First-principles data

Within DFT-r2SCAN, an In atom (bonded to 6 O; 3.95 Å from the defect) at an O vacancy (charge 0; the missing O was bonded to 2 In and 2 Zn; nearest metals Zn at 1.6 Å, Zn at 1.8 Å, In at 1.9 Å, In at 2.8 Å and Zn at 2.9 Å) in amorphous In-Zn oxide (In:Zn = 1:3) (remark: not checked against measurements; a learned potential made the glass; with the core hole its sign may differ) is found to have an initial-state In 1s binding-energy shift (relative to its element's mean in the defect-free film) of -0.31 eV and an initial-state In 1s binding-energy shift (relative to the same atom without the defect) of -0.03 eV. An In atom (bonded to 6 O; 3.71 Å from the defect) at interstitial H (charge -1; as H on metal; nearest metals Zn at 1.7 Å, Zn at 1.9 Å, In at 2.2 Å, Zn at 2.7 Å and Ga at 3.5 Å) in amorphous In-Ga-Zn oxide (In:Ga:Zn = 1:1:2) was studied in DFT-r2SCAN (remark: not checked against measurements; a learned potential made the glass; usually not the lowest form at this charge; without the cell's charged background, about 0.2 eV higher per unit of positive charge; with the core hole its sign may differ), where its initial-state In 1s binding-energy shift (relative to its element's mean in the defect-free film) equals -0.45 eV and its initial-state In 1s binding-energy shift (relative to the same atom without the defect) equals -0.20 eV.